Simulation summary

crystal	space group	system	theory	remark	E_vac − E_VBM [eV]
Fr2NaFeCl6 (110) surface	Fm-3m	thickness t = 14.6 Å	PBEsol	-	5.95
HfSi2C3 (100) surface	Imm2	thickness t = 6.4 Å	HLE16	-	5.17
SnHgS2 (11-20) surface	R-3m	thickness t = 3.6 Å	HSE06	-	5.93
CdI2-type SiS2	P-3m1	sheet, 1 layer	r2SCAN+D3(BJ)	-	6.75
cesium hexafluoroaurate (11-20) surface	R-3m	thickness t = 4.0 Å	r2SCAN+rVV10	-	9.02
Pb3Se2Te (11-20) surface	P-3m1	thickness t = 8.8 Å	LDA	-	4.98
BaScTe3 (001) surface	C2/m	thickness t = 8.1 Å	PBEsol	-	4.60
fergusonite gadolinium niobate (110) surface	-	thickness t = 14.4 Å	HSEsol	-	6.22
Y3CuO6	P-1	(110) surface, 11.5 Å film	r2SCAN+D3(BJ)	-	5.80
MgPb2Se3 (10-10) surface	P-3m1	thickness t = 7.2 Å	HSE06	-	5.18
La4SSe5 (100) surface	Immm	thickness t = 8.6 Å	r2SCAN	-	5.30
Cd5S3Te2 (11-20) surface	R3m	thickness t = 8.6 Å	LDA	-	5.75
RbTiSe2 (001) surface	C2/c	thickness t = 8.3 Å	HSE03	-	4.78
Pt2SSe2Te	P2_1	2D sheet, number of layers: 4	HSE12+SOC	doubtful	6.30
KTlSe3 (110) surface	Cmc2_1	thickness t = 18.0 Å	TASK	-	4.65
silver aluminum oxide (100) surface	Pna2_1	thickness t = 5.3 Å	PBEsol	-	5.61
VNbO4 (001) surface	P2/c	thickness t = 5.0 Å	v2-sregTM	-	4.76
GaAlS3	-	2D sheet	HSE12s	-	7.53
FrTlCl3	-	(110) surface slab, thickness of about 8 Å, with substitution of the outermost Cl by F	r2SCAN	-	6.30
cesium aluminum chloride (100) surface	Pnma	thickness t = 11.6 Å	r2SCAN+rVV10	-	7.20
Na2MgSnSe4 (100) surface	I-4	thickness t = 13.8 Å	HSE06	-	6.40
Sr4BiTe2Br (100) surface	I4/mmm	thickness t = 6.6 Å	HISS+SOC	-	3.92
CrAsTe	P213	(001) surface, 12.5 Å film	r2SCAN	-	4.98
Sc4GeO8 (100) surface	C2/m	thickness t = 10.1 Å	EV93	-	7.59